{"compound": "sublimation Cu2(C14H25N2O)2(s) → Cu2(C14H25N2O)2(g) (C14H25N2O has SMILES COC(=NC1CCCCC1)[N-]C1CCCCC1)", "system": "crystal of discrete molecules packed in P21/c, 2 f.u. in the primitive cell", "method": "rev-vdW-DF2", "remark": "this method missed its lab check on differences between like compounds; probably too high, as the crystal has no thermal expansion or disorder; a very soft mode may overstate the entropy and pressure", "molar entropy of sublimation at T = 298 K and p = 1 bar [J/(mol K)]": 336}
{"compound": "MoF₅⁻ + SH channel of dissociative attachment to MoF₅(SH) in the gas phase", "method": "r2SCAN-D4//ωB97X-D3(BJ)", "remark": "not checked against measurements", "reaction threshold energy from thermochemistry at 0 K [eV]": -1.22}
{"compound": "an intermediate of the gas-phase ligand exchange Pt(CH3)2(cod) + AlH3 → PtH(CH3)(cod) + AlH2(CH3)", "system": "singlet, with both the old and the new bonds; cod: 1,5-cyclooctadiene", "method": "PBE0-D3(BJ)//ωB97X-D3(BJ)", "remark": "not checked against measurements", "relative enthalpy at 298 K (vs. separated reactants) [kJ/mol]": -93.5}
{"compound": "CH₃F on the (111) surface of molybdenum", "method": "detailed balance with unit sticking on optB88-vdW//rev-vdW-DF2", "remark": "the same calculation in rev-vdW-DF2 missed its lab check on binding energies", "log10 of the thermal desorption rate constant k_des in s⁻¹ at 200 °C": 10.3, "log10 of the thermal desorption rate constant k_des in s⁻¹ at 300 °C": 10.9, "log10 of the thermal desorption rate constant k_des in s⁻¹ at 400 °C": 11.3}
{"compound": "protolytic elimination of H₂ from SiH(CH₃)₃ + N₂H₄ to form Si(CH₃)₃(NHNH₂) in the gas phase", "method": "ωB97X-D3(BJ)", "ΔS_rxn at 298 K and 1 bar [J/(mol K)]": -28.1, "ΔZPE of reaction [kJ/mol]": -21.4}
{"compound": "cyclo[C(CH₂CH₃)(SiCl₃)CHCHCHCH] adsorbed on δ-phase Ni₂Si(100) with Ni termination (axes b < a < c)", "method": "rev-vdW-DF2", "ΔZPVE on adsorption [eV]": 0, "net atoms-in-molecules (AIM) charge of the adsorbate [e]": -0.24, "work function change upon adsorption at one adsorbate per 1.57 nm² [eV]": -0.07, "ω_max of the adsorbate (harmonic) [cm⁻¹]": 3085}
{"compound": "the gas-phase dissociative ionization e⁻ + Cu(NH2) → Cu + NH2⁺ + 2 e⁻", "method": "ωB97M-V//ωB97X-D3(BJ)", "remark": "not checked against measurements", "reaction threshold energy from thermochemistry at 0 K [eV]": 13.68}
{"compound": "(0001)-oriented wurtzite Al₀.₆₇Sc₀.₃₃N between shorted (111)-oriented aluminum electrodes", "system": "single-domain ordered alloy film of 10 cation planes, less abundant cation in zigzag chains, atomically sharp contacts to fcc aluminum strained to the film, first plane at the interface P points away from", "method": "r2SCAN+rVV10", "remark": "not checked against measurements; an electrode reconstructed", "local density of states at the Fermi energy in cation plane 7 [per eV per cation]": 0.00020, "local density of states at the Fermi energy in cation plane 8 [per eV per cation]": 0.0012, "local density of states at the Fermi energy in cation plane 9 [per eV per cation]": 0.0086, "local density of states at the Fermi energy in cation plane 10 [per eV per cation]": 0.069}
{"compound": "non-crystalline In–Ga–Zn oxide with [In]:[Ga]:[Zn] = 10:1:1", "system": "Ga atom (neighbours O at 1.80, 1.83 and 1.87 Å; nearest metal Zn at 3.13 Å; 1.9 Å from the defect) with the most spin in its sphere at an O vacancy (charge +1; the missing O was bonded to 3 In and 1 Ga; nearest metals Ga at 1.9 Å, In at 2.3 Å, In at 2.5 Å, In at 2.8 Å and In at 3.5 Å)", "method": "HSE06 on r2SCAN geometries", "remark": "not checked against measurements; a learned potential made the glass; this method's Ga and In couplings were 30 to 70% too small in two measured radicals; the isotropic part lacks core polarization; this form is never the stable one in HSE06", "⁶⁹Ga isotropic hyperfine coupling constant [MHz]": 1307, "principal ⁶⁹Ga hyperfine coupling constant of smallest magnitude [MHz]": 1245, "⁶⁹Ga HFC tensor principal value of intermediate magnitude [MHz]": 1247, "principal ⁶⁹Ga hyperfine coupling constant of largest magnitude [MHz]": 1429}
{"compound": "the gas-phase ion-pair formation e⁻ + BHEt2 → BEt2⁺ + H⁻ + e⁻", "method": "ωB97M-V//ωB97X-D3(BJ)", "remark": "not checked against measurements", "reaction threshold energy from thermochemistry at 0 K [eV]": 9.43}
{"compound": "hexagonal Nb₅Ge₃", "system": "r2SCAN-optimized geometry", "method": "PBEsol + Boltzmann transport with a constant relaxation time", "remark": "the same calculation in r2SCAN missed its lab check on Hall coefficients for a constant mean free path; the mean Hall coefficient's sign depends on the scattering that is assumed", "ordinary Hall coefficient R_0 at 295 K in a weak field parallel to a (negative for electron-like carriers) [×10⁻¹⁰ m³/C]": 4.13, "ordinary Hall coefficient R_0 in the low-field limit (T = 295 K, H ∥ c, negative for electrons) [×10⁻¹⁰ m³/C]": -7.04, "295 K ordinary Hall coeff. (low field, avg. over directions, − for electrons, + for holes) [×10⁻¹⁰ m³/C]": 0.409}
{"compound": "zinc-blende GeSi", "space_group": "F-43m", "system": "Na on Ge's site", "method": "hybrid DFT (HSE06)", "remark": "not converged with the cell's size; unreliable, as a larger cell changes the relaxation energy greatly", "mean energy of the phonons coupled to hole capture by a centre of charge -2 [meV]": 26}
{"compound": "Al₂O₃-covered, cation-terminated In₀.₅Ga₀.₅As(001)", "system": "O atom (bonded to 2 Al at 1.72 to 1.74 Å with an angle of 149°; 1.6 Å from the defect's centre; 5.1 Å into the amorphous Al2O3 from the interface) at an O vacancy (charge +2; 4.5 Å into the amorphous Al2O3 from the interface) in a stack", "method": "HSE06 ΔSCF", "remark": "atoms' shifts narrowly missed their lab check; one small model of the interface; the alloy is an ordered stand-in", "oxygen 1s binding energy minus its average over the interior of the amorphous Al₂O₃ lacking the defect [eV]": -0.04}
{"compound": "isolated system of one neutral cobalt atom and one neutral indium atom", "system": "spin treatment: unrestricted, state: lowest found", "method": "scalar-relativistic Hartree-Fock", "remark": "unlike r2SCAN's", "net number of unpaired electrons at 1.5 Å": 4, "net number of unpaired electrons at 1.6 Å": 4, "net number of unpaired electrons at 1.8 Å": 6}
{"compound": "clean Si(001)-2x1 with its in-plane lattice constant changed by +3.0%", "system": "reaction Ga (adatom) + Si (top layer) → Ga (top layer) + Si (adatom) (an adatom's exchange into the top layer), A = 2.51 nm² per surface cell", "method": "transition-state theory on HSE06-D3(BJ)//r2SCAN+rVV10", "remark": "not checked against measurements; a bare dimer is flat rather than buckled in some state; on this stretched face a flat dimer may be lower", "log10 of the rate constant in s⁻¹ at 400 °C": 1.4, "log10 of the rate constant in s⁻¹ at 600 °C": 3.9, "log10 of the rate constant in s⁻¹ at 800 °C": 5.5, "log10 of the rate constant in s⁻¹ at 1000 °C": 6.7}
{"compound": "substitutional nitrogen impurity (N_O) in amorphous In-Ga-Zn-O of composition In:Ga:Zn = 2:3:1", "system": "O site, first coordination shell in the undefected structure: 2 Ga (1.85, 2.02 Å) + 1 In (2.09 Å)", "method": "DFT (r2SCAN)", "remark": "a learned potential made the glass; not checked against measurements, and a related check on crystals missed; a single hole may be bound too weakly; one site in one model", "(1+/0) thermodynamic transition level below the conduction band edge [eV]": 0.39, "(1+/0) thermodynamic transition level above the valence band edge [eV]": 1.20}
{"compound": "surface reaction RhCl(CO)₂(ads) + AlCl₃(ads) → AlCl₄(ads) + Rh(CO)₂(ads) on Al/Rh-terminated RhAl(110)", "method": "optB88-vdW//rev-vdW-DF2", "remark": "this method puts whole depositions too far uphill", "reaction energy with each species adsorbed separately [eV]": -0.40}
{"compound": "near-interfacial oxygen vacancy in the Si₄O₅N₂/Si(001) system", "system": "a-Si₄O₅N₂ side, 1.3 Å from interface 2, site with 2 Si nearest neighbors", "method": "TASK", "remark": "one site in one model; one charge is only metastable; the same calculation in HSE06 missed its lab check", "E(+2/+1) − E_V, with E_V of Si [eV]": -0.43, "E(+2/0) − E_V, with E_V of Si [eV]": -1.22, "E(+1/0) − E_V, with E_V of Si [eV]": -2.02}
{"compound": "(0001)-oriented wurtzite Al₀.₆₇Sc₀.₃₃N between shorted (110)-oriented molybdenum electrodes", "system": "8 cation planes thick, ordered alloy with zigzag chains of the rarer cation, bcc Mo strained to fit the film, abrupt single-domain model, with 1 N added for each outermost cation at its top interface, polarized toward the top interface, planes counted from the interface that the polarization points away from", "method": "r2SCAN+rVV10", "remark": "not checked against measurements", "out-of-plane component of the cation–anion relative polar displacement for cation layer 7 [angstrom]": 0.53, "out-of-plane component of the cation–anion relative polar displacement for cation layer 8 [angstrom]": 0.55}
{"compound": "monoclinic ZrO₂", "system": "interstitial nitrogen atom (Nᵢ), charge -2, spin 1/2, about C1 symmetry, nucleus: Zr with 7 O at 2.10 to 2.44 Å and 1 N at 2.17 Å, 2.17 Å from the atom with the most spin", "method": "PBEsol on HSE06 geometries", "remark": "this charge is never the stable one; the isotropic part is numerically unsure by about 3 MHz; the isotropic part lacks core polarization", "isotropic ⁹¹Zr HFCC [MHz]": 5.34}
{"compound": "alpha-Al₂O₃", "space_group": "R3̄c, #167", "system": "hydrogen on the oxygen site (H_{O})", "method": "DFT (r2SCAN)", "number of unpaired electrons per defect of charge +1": 0.0, "number of unpaired electrons per defect of charge 0": 1, "number of unpaired electrons per defect of charge -1": 0.0, "m_loc(H), q = 0, PAW-sphere projection [Bohr magnetons]": 0.03}
{"compound": "clean C54-TiSi₂(001)", "system": "inhibitor layer of butanethiol (bound by BuSH → C4H9S* + H*), A = 1.57 nm² per cell", "method": "RPBE//r2SCAN+rVV10", "remark": "r2SCAN+rVV10 missed its lab check on layers' densities and losses; the slab has a lower form", "reaction energy per additional molecule on increasing the coverage from 3.8 to 4.5 nm⁻² [eV]": 0.16, "reaction energy per additional molecule on increasing the coverage from 4.5 to 5.1 nm⁻² [eV]": 0.33, "reaction energy per additional molecule on increasing the coverage from 5.1 to 5.7 nm⁻² [eV]": 1.95}
{"compound": "Ge-H bond cleavage in GeH(SiH₃)(OH)-H (SiGe cluster model) by aqueous OH⁻", "system": "plus 3 explicit H2O, etchant conc. 1 M, proceeding associatively", "method": "DLPNO-CCSD(T)/CBS//B3LYP-D4 plus ωB97M-V/SMD solvation", "remark": "this method missed its lab check", "ΔG of the reactant complex vs. separated reactants (25 °C) [kJ/mol]": 12.0, "Gibbs free energy of the first transition state (Ge-O bond formation and H transfer) relative to the separated reactants at 25 °C [kJ/mol]": 50.0, "ΔG(INT1, adduct) at 25 °C relative to separated reactants [kJ/mol]": 42.3, "Gibbs free energy of the second intermediate (bond cleaved, new group on the central atom) relative to the separated reactants at 25 °C [kJ/mol]": 96.0, "G(TS3, H transfer) − G(isolated reactants) at 25 °C [kJ/mol]": 99.8, "Gibbs energy ΔG of the post-reactive complex relative to the reactants at infinite separation (25 °C) [kJ/mol]": 4.0}
{"compound": "rutile phase of TiO₂", "system": "(111) film strained 25% of the way to the lattice of RhO2, space group Imma, the ideal rutile cell's axes a ≤ b, single domain at 0 K and fixed strain", "method": "DFT (PBEsol)", "remark": "the same calculation in r2SCAN+rVV10 missed its lab check; its symmetry isn't settled; undoped rutile TiO2 comes out much too soft", "smallest eigenvalue of the static dielectric tensor": 208, "intermediate principal static dielectric constant": 245, "largest principal static dielectric constant": 660}